Relaxed structures from a DFT study of CCCHC(CF)O adsorbed on Al/Cu-terminated θ-CuAl2(101)

They can include metastable forms and reference structures, such as a clean host or a free molecule. Learned potentials proposed many of the starting structures, and made any amorphous part.

A slab (Al48C5Cu24FHO), relaxed in rev-vdW-DF2 with the first 30 atoms held:
80
Lattice="12.0884 0 0 -3.0221 11.6434 0 0 0 22.5" pbc="T T F"
Al 3.979 2.763 6
Al 10.023 2.763 6
Al 0.957 6.644 6
Al 7.001 6.644 6
Al -2.065 10.525 6
Al 3.979 10.525 6
Cu 0 1.254 6.348
Cu 6.044 1.254 6.348
Cu 3.022 5.135 6.348
Cu 9.066 5.135 6.348
Cu 0 9.016 6.348
Cu 6.044 9.016 6.348
Al 0.957 3.626 6.696
Al 7.001 3.626 6.696
Al 3.979 7.507 6.696
Al 10.023 7.507 6.696
Al 0.957 11.388 6.696
Al 7.001 11.388 6.696
Al 2.065 1.235 7.896
Al 8.11 1.235 7.896
Al -0.957 5.116 7.896
Al 5.088 5.116 7.896
Al 2.065 8.997 7.896
Al 8.11 8.997 7.896
Cu 3.022 3.607 8.244
Cu 9.066 3.607 8.244
Cu 0 7.488 8.244
Cu 6.044 7.488 8.244
Cu 3.022 11.369 8.244
Cu 9.066 11.369 8.244
Al 5.048 2.065 8.601
Al 11.102 2.071 8.618
Al 2.051 5.984 8.59
Al 8.106 5.977 8.578
Al -0.963 9.843 8.587
Al 5.073 9.845 8.582
Al 0.969 3.585 9.733
Al 6.976 3.574 9.721
Al 10.035 7.434 9.738
Al 3.995 7.478 9.753
Al 0.949 11.318 9.813
Al 7.002 11.325 9.815
Cu -0.011 5.907 10.144
Cu 6.046 5.952 10.11
Cu 9.043 9.786 10.129
Cu 3.01 2.029 10.17
Cu 9.011 2.028 10.156
Cu 3.001 9.839 10.189
Al 3.958 4.475 10.438
Al 0.966 0.474 10.489
Al 10.052 4.371 10.504
Al 0.995 8.209 10.454
Al 7.039 8.251 10.47
Al 7.046 0.472 10.604
Al -1.036 9.614 11.602
Al 5.073 9.707 11.614
Al 11.144 2.016 11.653
Al 2 5.865 11.721
Al 8.08 5.881 11.679
Al 4.71 2.409 11.93
Cu 0.024 4.321 12.05
Cu 6.088 4.41 11.98
Cu 9.07 8.143 12.024
Cu 3.062 8.158 12.038
Cu 2.882 0.253 12.091
Cu 9.121 0.412 12.138
O 6.044 1.104 12.154
Al 1.798 2.728 12.339
Al 8.127 3.03 12.279
Al -1.314 6.426 12.352
Al 4.708 6.412 12.354
Al 1.507 10.032 12.397
Al 7.734 10.233 12.36
C 3.197 1.851 13.429
C 6.552 1.18 13.455
C 7.948 1.301 13.526
C 4.29 1.621 14.065
C 5.573 1.348 14.466
F 8.416 1.381 14.829
H 5.885 1.392 15.51

A slab (Al48C5Cu24FHO), relaxed in rev-vdW-DF2 with the first 30 atoms held:
80
Lattice="12.0884 0 0 -3.0221 11.6434 0 0 0 22.5" pbc="T T F"
Al 3.979 2.763 6
Al 10.023 2.763 6
Al 0.957 6.644 6
Al 7.001 6.644 6
Al -2.065 10.525 6
Al 3.979 10.525 6
Cu 0 1.254 6.348
Cu 6.044 1.254 6.348
Cu 3.022 5.135 6.348
Cu 9.066 5.135 6.348
Cu 0 9.016 6.348
Cu 6.044 9.016 6.348
Al 0.957 3.626 6.696
Al 7.001 3.626 6.696
Al 3.979 7.507 6.696
Al 10.023 7.507 6.696
Al 0.957 11.388 6.696
Al 7.001 11.388 6.696
Al 2.065 1.235 7.896
Al 8.11 1.235 7.896
Al -0.957 5.116 7.896
Al 5.088 5.116 7.896
Al 2.065 8.997 7.896
Al 8.11 8.997 7.896
Cu 3.022 3.607 8.244
Cu 9.066 3.607 8.244
Cu 0 7.488 8.244
Cu 6.044 7.488 8.244
Cu 3.022 11.369 8.244
Cu 9.066 11.369 8.244
Al 5.046 2.048 8.575
Al 11.114 2.097 8.611
Al 2.031 5.968 8.573
Al 8.078 5.961 8.61
Al 5.039 9.839 8.568
Al -0.947 9.874 8.593
Al 7.017 3.538 9.711
Al 3.947 7.463 9.715
Al 6.991 11.322 9.748
Al 0.973 3.602 9.759
Al 10.032 7.466 9.753
Al 0.98 11.351 9.822
Cu 2.987 2.045 10.141
Cu -0.068 5.904 10.111
Cu 5.972 5.902 10.146
Cu 9.076 9.825 10.144
Cu 9.001 2.014 10.155
Cu 3.001 9.781 10.188
Al 0.973 8.287 10.433
Al 7.097 8.307 10.388
Al 0.975 0.489 10.491
Al 6.906 0.511 10.532
Al 9.954 4.363 10.517
Al 4.087 4.294 10.552
Al -0.981 9.727 11.644
Al 5.056 9.819 11.585
Al 11.001 1.94 11.7
Al 8.05 5.961 11.687
Al 4.976 2.005 11.774
Al 1.576 6.076 11.904
Cu 9.064 0.382 12.029
Cu 6.229 4.266 11.972
O 3.114 5.02 12.045
Cu 9.095 8.229 12.039
Cu -0.142 4.276 12.05
Cu 3.009 8.131 12.094
Cu 3.017 0.378 12.155
Al 5.398 7.157 12.166
Al 1.51 2.509 12.258
Al 7.67 2.389 12.406
Al -1.395 6.415 12.36
Al 1.635 10.19 12.381
Al 7.784 10.349 12.371
C 3.238 1.963 13.305
C 3.591 5.38 13.312
C 3.777 6.785 13.432
C 3.477 3.068 13.891
C 3.755 4.361 14.261
F 3.95 7.198 14.744
H 4.074 4.626 15.27

A slab (Al48C5Cu24FHO), relaxed in rev-vdW-DF2 with the first 30 atoms held:
80
Lattice="12.0884 0 0 -3.0221 11.6434 0 0 0 22.5" pbc="T T F"
Al 3.979 2.763 6
Al 10.023 2.763 6
Al 0.957 6.644 6
Al 7.001 6.644 6
Al -2.065 10.525 6
Al 3.979 10.525 6
Cu 0 1.254 6.348
Cu 6.044 1.254 6.348
Cu 3.022 5.135 6.348
Cu 9.066 5.135 6.348
Cu 0 9.016 6.348
Cu 6.044 9.016 6.348
Al 0.957 3.626 6.696
Al 7.001 3.626 6.696
Al 3.979 7.507 6.696
Al 10.023 7.507 6.696
Al 0.957 11.388 6.696
Al 7.001 11.388 6.696
Al 2.065 1.235 7.896
Al 8.11 1.235 7.896
Al -0.957 5.116 7.896
Al 5.088 5.116 7.896
Al 2.065 8.997 7.896
Al 8.11 8.997 7.896
Cu 3.022 3.607 8.244
Cu 9.066 3.607 8.244
Cu 0 7.488 8.244
Cu 6.044 7.488 8.244
Cu 3.022 11.369 8.244
Cu 9.066 11.369 8.244
Al 5.065 2.09 8.591
Al 11.104 2.07 8.599
Al 8.111 5.95 8.601
Al 2.043 5.956 8.565
Al 5.028 9.842 8.599
Al -0.96 9.858 8.603
Al 0.952 3.563 9.744
Al 3.972 7.456 9.726
Al 10.031 7.461 9.738
Al 6.992 11.32 9.748
Al 7.026 3.553 9.76
Al 0.962 11.374 9.777
Cu 9.036 2.024 10.14
Cu 6.073 5.92 10.116
Cu 9.017 9.809 10.117
Cu 3 2.067 10.18
Cu 0.011 5.932 10.205
Cu 2.956 9.818 10.229
Al 4.129 4.322 10.445
Al 0.946 8.278 10.444
Al 0.973 0.501 10.486
Al 6.977 0.479 10.544
Al 9.98 4.405 10.52
Al 7.012 8.248 10.511
Al 2.146 5.738 11.548
Al 11.062 1.943 11.647
Al 5.038 9.727 11.633
Al -1.071 9.809 11.631
Al 5.032 1.968 11.738
Al 8.13 5.926 11.716
Cu 9.073 0.394 12.034
Cu -0.152 4.279 12.025
Cu 6.126 4.31 12.037
Cu 3.007 8.078 12.018
Cu 9.088 8.203 12.011
Cu 3.015 0.448 12.059
Al 1.712 2.567 12.346
Al 4.85 6.474 12.284
Al 7.715 2.485 12.351
Al -0.977 6.866 12.355
Al 7.715 10.274 12.352
Al 1.509 10.215 12.468
C 1.626 4.412 13.164
O 0.127 7.473 13.596
C 2.044 8.817 13.835
C 1.757 5.294 14.1
C 1.339 7.614 14.104
F 3.129 9.032 14.682
C 1.939 6.462 14.76
H 2.717 6.593 15.512

A slab (Al48C5Cu24FHO), relaxed in rev-vdW-DF2 with the first 30 atoms held:
80
Lattice="12.0884 0 0 -3.0221 11.6434 0 0 0 22.5" pbc="T T F"
Al 3.979 2.763 6
Al 10.023 2.763 6
Al 0.957 6.644 6
Al 7.001 6.644 6
Al -2.065 10.525 6
Al 3.979 10.525 6
Cu 0 1.254 6.348
Cu 6.044 1.254 6.348
Cu 3.022 5.135 6.348
Cu 9.066 5.135 6.348
Cu 0 9.016 6.348
Cu 6.044 9.016 6.348
Al 0.957 3.626 6.696
Al 7.001 3.626 6.696
Al 3.979 7.507 6.696
Al 10.023 7.507 6.696
Al 0.957 11.388 6.696
Al 7.001 11.388 6.696
Al 2.065 1.235 7.896
Al 8.11 1.235 7.896
Al -0.957 5.116 7.896
Al 5.088 5.116 7.896
Al 2.065 8.997 7.896
Al 8.11 8.997 7.896
Cu 3.022 3.607 8.244
Cu 9.066 3.607 8.244
Cu 0 7.488 8.244
Cu 6.044 7.488 8.244
Cu 3.022 11.369 8.244
Cu 9.066 11.369 8.244
Al 5.057 2.07 8.603
Al 11.112 2.076 8.623
Al 2.057 5.98 8.583
Al 8.098 5.986 8.565
Al -0.966 9.842 8.582
Al 5.061 9.843 8.585
Al 0.985 3.583 9.74
Al 6.988 3.597 9.722
Al 10.035 7.426 9.738
Al 3.984 7.471 9.747
Al 0.955 11.296 9.8
Al 6.993 11.325 9.819
Cu 0.011 5.911 10.147
Cu 6.042 5.983 10.14
Cu 9.039 9.785 10.114
Cu 3.041 2.032 10.182
Cu 9.027 2.037 10.165
Cu 3.027 9.824 10.2
Al 7.065 0.497 10.439
Al 3.984 4.452 10.447
Al 1.003 8.21 10.431
Al 0.955 0.509 10.484
Al 10.107 4.391 10.46
Al 6.899 8.373 10.591
Al 8.109 5.933 11.598
Al -1.048 9.622 11.596
Al 11.166 2.051 11.733
Al 2.02 5.849 11.713
Al 4.847 2.379 11.915
Al 4.943 9.861 11.895
O 6.062 0.947 12.014
Cu 6.149 4.404 12.008
Cu 3.047 8.133 12.032
Cu 9.056 8.172 12.013
Cu 2.898 0.264 12.061
Cu 0.047 4.329 12.067
Cu 9.164 0.566 12.161
Al 8.251 3.159 12.297
Al 7.858 10.372 12.342
Al 1.904 2.8 12.358
Al 4.715 6.403 12.358
Al -1.289 6.464 12.354
Al 1.455 9.958 12.421
C 6.464 0.522 13.27
C 4.643 11.431 13.312
C 3.298 1.859 13.42
C 4.371 1.436 13.986
C 5.578 0.866 14.323
F 4.987 11.078 14.615
H 5.855 0.64 15.353
